r²SCAN predicts that ThAs2 in P4/nmm has a 6d-projected local density of states at the Fermi level per eV per thorium atom of 0.077, a 5f-projected local density of states at the Fermi level per eV per thorium atom of 0.14, a 4s-projected local density of states at the Fermi level per eV per arsenic atom of 0.016 and a 4p-projected local density of states at the Fermi level per eV per arsenic atom of 0.31.

r²SCAN predicts that Nb2CuGa3 in P63/mmc has a bulk resistivity times mean free path along the axis where the product is largest of 46.3 ×10⁻¹⁶ Ω m².

r²SCAN gives ordered HfCoIrGa0.5Al0.5 in P-4m2 a bulk elastic modulus of 197 GPa.

r²SCAN predicts that Ca3Zn3In in C2/m has an abs. cross section per particle volume (small sphere in water, 400–700 nm) of 31 μm²/μm³ and an abs. cross section per particle volume (small sphere in water, 700–1350 nm) of 5.0 μm²/μm³.

r²SCAN gives YBiSiO5 in Pbca a silicon electric field gradient (V_zz) of -1.32 ×10²¹ V/m² and a Si quadrupolar asymmetry parameter η_Q of 0.92.

r²SCAN gives BaCaAu in P21/c a calculated bandgap of 0.0 eV.

r²SCAN+U gives NiScTeO6 in P42nm an average electron effective mass of 27.00 m_e.

r²SCAN gives Fe6CoRh5 in Immm a bulk resistivity times mean free path along the axis where the product is largest of 12.0 ×10⁻¹⁶ Ω m² and a charge-current spin polarization P_j of 53 %.